Computed values

r2SCAN predicts that indium(II) oxide in I4/mmm has a Voigt–Reuss–Hill shear modulus of 26.74 GPa, a modulus of elasticity (Hill average) of 73.43 GPa, an elastic stiffness constant C11 of 119.1 GPa, an elastic stiffness constant C12 of 109.5 GPa, an elastic stiffness constant C13 of 58.91 GPa and an elastic stiffness constant C33 of 174.0 GPa. optB88-vdW gives an In dopant on a Sn site (site 2 of 4) in tin germanide SnGe2 in Pmm2 (1 in every 8 substituted) a mean density of states in a window of roughly ±0.4 eV centred on EF of 0.110 states/eV per atom. r2SCAN gives the (110) surface of FeCo2Pt in P4mm (7.4 Å film) (remark: doubtful: it includes the strain energy of another functional's geometry) a surface energy σ of 2.29 J/m². vdW-DF predicts that Ag3PTe4 in Pmn21 (remark: doubtful: it includes the strain energy of another functional's geometry) has a formation energy per atom of 0.13 eV/atom. r2SCAN+D3(BJ) gives a neutral La vacancy (site 1 of 5) in La12Y3In in P4/mmm (32-atom cell) (remark: doubtful: the cells may differ in a second way, such as a distortion that only some of them made, so their differences needn't come from the stated change) a mean density of states in a window of roughly ±0.4 eV centred on EF of 1.284 states/eV per atom. PBEsol predicts that the (010) gallium(II) oxide surface in Immm (9.9-Å-thick slab) has a calculated band gap of 2.00 eV. PBEsol predicts that intermetallic Ir21AlCd2 in Immm has a calculated band gap of 0.00 eV. PBEsol gives a Zn dopant on an Al site (site 1 of 2) in intermetallic MnAl3 in I4/mmm (1 in every 27 substituted) a net spin magnetization integrated over the cell of 15.21 μ_B and a largest single-site spin moment (m_max) of 1.827 μ_B.